Simulation summary

AgCuAu2Sn2 (Cmme), (010) facet, 19.9 Å thick layer by r2SCAN+D3(BJ)+SOC -> mean density of states in a window of roughly ±0.2 eV centred on E_F 0.379 states/eV per atom
Pd8Au2Te (C2/m), (110) surface, 3.9 Å film by DFT-HSE06 -> mean density of states in a window of roughly ±0.2 eV centred on E_F 0.519 states/eV per atom
TiW3N4 (Imm2), (100) facet, 7.1 Å thick layer by r2SCAN+D3(BJ) -> mean density of states in a window of roughly ±0.2 eV centred on E_F 0.459 states/eV per atom
HfNiGe (P6_3mc), (10-10) facet, 10.5 Å thick layer by DFT-r2SCAN -> mean density of states in a window of roughly ±0.2 eV centred on E_F 0.586 states/eV per atom
WReS4 (Cm), freestanding sheet, 2-layer by MS-PBEl -> mean density of states in a window of roughly ±0.2 eV centred on E_F 0.479 states/eV per atom
tungsten dioxide (WO2) (Fm-3m), (111) facet, 14.1 Å thick layer by DFT (LDA) -> mean density of states in a window of roughly ±0.2 eV centred on E_F 1.315 states/eV per atom
FeCo4Ni (P3m1), (11-20) surface, 4.9 Å film by DFT-r2SCAN (remark: doubtful: the cells may differ in a second way, such as a distortion that only some of them made, so their differences needn't come from the stated change) -> mean density of states in a window of roughly ±0.2 eV centred on E_F 0.776 states/eV per atom, spin polarization near the Fermi level -63.93 %
Fe3Pt2Ni (C2/m) by DFT-PBEsol -> mean density of states in a window of roughly ±0.2 eV centred on E_F 0.683 states/eV per atom, spin polarization near the Fermi level -47.92 %, largest atomic spin magnetic moment 2.831 μ_B
ZrCoC (P-62m), (10-10) facet, 20.6 Å thick layer by r2SCAN+rVV10 -> mean density of states in a window of roughly ±0.2 eV centred on E_F 0.259 states/eV per atom, spin polarization near the Fermi level -18.46 %, largest atomic spin magnetic moment 1.589 μ_B
CaCu2Al2 (P4/nmm), (100) facet, 4.1 Å thick layer by DFT-r2SCAN (remark: doubtful) -> mean density of states in a window of roughly ±0.2 eV centred on E_F 0.541 states/eV per atom
HfTa2Mn3, (110) film, about 9 Å thick by DFT-HSE06 -> mean density of states in a window of roughly ±0.2 eV centred on E_F 0.342 states/eV per atom, spin polarization near the Fermi level -47.22 %, largest atomic spin magnetic moment 3.510 μ_B
CaPdBi, (100) thin film, ~11 Å thick, indexed on the ordered crystal's axes by HSE12 -> mean density of states in a window of roughly ±0.2 eV centred on E_F 0.310 states/eV per atom
Ti3C (Immm), (010) surface, 12.5 Å film by HISS -> mean density of states in a window of roughly ±0.2 eV centred on E_F 0.543 states/eV per atom
MgAl2B6 (P6/mmm), (10-10) facet, 13.6 Å thick layer by DFT-PBEsol -> mean density of states in a window of roughly ±0.2 eV centred on E_F 0.155 states/eV per atom
K2AlF6, (10-10) film, about 10 Å thick (on the ordered crystal's own axes), with Cs for the outermost K by HSE12 -> mean density of states in a window of roughly ±0.2 eV centred on E_F 0.429 states/eV per atom
InGa2Te4 (I-42m), (101) facet, 16.3 Å thick layer by DFT-PBEsol -> mean density of states in a window of roughly ±0.2 eV centred on E_F 0.457 states/eV per atom